Br2ClI [C2/m], +3% biaxial strain in the (001) plane / rVV10 (remark: doubtful: it relaxed to a cell whose proportions differ from the given one's by over 8%) / softest optical mode frequency at q = 0 (negative if unstable): 24.28 cm⁻¹
CN3RuW3 [Amm2] / DFT (PBEsol) / calculated band gap Eg: 0.00 eV
AlCNSi [P3m1] / DFT-LDA / static relative permittivity: 9.9
InK2O4Sc [P2/m] / DFT (PBEsol) / static relative permittivity: 14.8
BN3Ti4 [R-3m] / vdW-DF3-opt2 / formation energy: -1.61 eV/atom
K4O6SSe [P3m1], -2% biaxial strain in the (0001) plane / HSE06+BSE / lowest direct exciton binding energy: 2.028 eV / EX (lowest bright state): 4.189 eV / refractive index at 589 nm including excitonic effects: 1.734
CoMn [Pmma], -0.5% biaxial strain in the (001) plane / HSEsol / softest optical mode frequency at q = 0 (negative if unstable): 168.4 cm⁻¹
Br4CsIn2Tl [P2/m], on the lattice of CsTlIn2I4 / DFT (PBEsol) / calculated minimum vertical band gap: 2.382 eV
cadmium metaniobate (CdNb2O6) [C2/m] / DFT (PBEsol) (remark: without LO-TO splitting) / highest optical phonon frequency at Γ: 831 cm⁻¹
Ge2Mo3Nb3Si [P-62m] / HSE06 hybrid DFT / formation energy: -0.54 eV/atom
Ge4LuTa [Amm2] / SCAN+rVV10 / formation energy: -0.39 eV/atom
Ca2O3Ta [C2/m], on the lattice of Ca2VO3 / DFT (PBEsol) (remark: doubtful: a missing or small moment may come from starting with too little spin, or none) / calculated band gap Eg: 0.00 eV
Ga2GeNi2 [P-3m1] / DFT (PBEsol) / mean density of states in a window of roughly ±0.2 eV centred on EF: 0.262 states/eV per atom / G_VRH: 63.13 GPa / Hill-averaged Young's modulus: 164.2 GPa / single-crystal elastic constant C11: 208.5 GPa / single-crystal elastic constant C12: 105.2 GPa / single-crystal elastic constant C13: 85.81 GPa
ordered AlP0.5As0.5 [Pmn2_1] / HSE06 hybrid DFT / calculated band gap Eg: 2.09 eV
Al3CuNi2Y3 [P-62m] / DFT (PBEsol) / mean density of states in a window of roughly ±0.2 eV centred on EF: 0.676 states/eV per atom / G_VRH: 45.38 GPa / Hill-averaged Young's modulus: 117.9 GPa / single-crystal elastic constant C11: 145.3 GPa / single-crystal elastic constant C12: 62.71 GPa / single-crystal elastic constant C13: 82.70 GPa
ordered Cd0.25Hg0.75O [Pm] / rVV10 / crystal density: 9.971 g/cc / average nearest-neighbor distance: 2.094 Å / lattice parameter a: 3.553 Å / cell parameter along the b axis: 5.334 Å / length of lattice vector c: 6.949 Å / lattice angle β of the conventional cell: 100.2 °
CS3Sc4 [I4/mmm] / DFT (PBEsol) / softest optical mode frequency at q = 0 (negative if unstable): 120.6 cm⁻¹ / phonon-limited basal-plane resistivity at 300 K: 24.00 μΩ-cm / c-axis resistivity due to electron-phonon scattering at 300 K: 36.30 μΩ-cm / electron-phonon coupling parameter: 0.445 / electron mean free path λ (300 K): 5.803 nm
Ca2Cl8GeSn [P-1] / r2SCAN+rVV10 / crystal density: 2.791 g/cc / average nearest-neighbor distance: 2.714 Å / lattice parameter a: 7.040 Å / cell parameter along the b axis: 7.062 Å / length of lattice vector c: 8.124 Å / mean Sn–neighbor distance (6 nearest neighbors): 2.837 Å
ordered Mg0.5Cd0.5Se [P1] / r2SCAN meta-GGA / static relative permittivity: 9.4
Ir4La2NbTa3 [C222] / MACE-MPA-0 (machine-learned potential) / average volume per atom: 21.6 Å³/atom
copper germanium sulfide (Cu2GeS3) [Imm2], -1.2% uniaxial strain along [001] / SOGGA / mean density of states in a window of roughly ±0.2 eV centred on EF: 0.091 states/eV per atom / total energy per atom referenced to zero strain: 0.493 meV per atom / σ_uniaxial (tensile > 0): -0.633 GPa
AlMo6Si [Pm-3] / DFT (PBEsol) / electron-phonon coupling parameter: 0.402 / electron mean free path λ (300 K): 6.648 nm
Pd2ScZn2 [C2/m] / HSE06 hybrid DFT / mean density of states in a window of roughly ±0.2 eV centred on EF: 0.290 states/eV per atom
BeLi2S4Sn [I-4] / DFT (PBEsol) / single-crystal elastic constant C13: 40.64 GPa / single-crystal elastic constant C33: 62.88 GPa / single-crystal elastic constant C44: 33.58 GPa / Poisson's ratio (Hill): 0.297 / longitudinal sound speed in the polycrystalline material: 5.101 km/s / polycrystalline shear wave velocity: 2.743 km/s